Simulation summary

formula & symmetry & functional & volumetric mass density [g/cm^3] & decomposition energy (negative if stable) [meV atom⁻¹] & E_coh [eV atom⁻¹] \\
\hline
Pb2PtO4 & Pbam & r2SCAN+rVV10 & 10.15 & 14 & 4.44 \\